{"compound": "orthorhombic TaScC", "space_group": "Pmmn, #59", "method": "derived from the RPA on formation and cohesion (on r2SCAN's orbitals)", "gravimetric heat of formation (RPA, exothermic positive) [kJ/g]": 0.768}
{"compound": "orthorhombic RhTiAs", "space_group": "Pnma, #62", "method": "derived from the RPA on formation and cohesion (on r2SCAN's orbitals)", "gravimetric heat of formation (RPA, exothermic positive) [kJ/g]": 1.189}